Computed values

According to ωB97X-D3(BJ), gaseous Mn(OH)(CO)3⁻ (doublet, anion of: tricarbonyl(hydroxo)manganese) has a θ_max(C–Mn–O) of 139 degrees.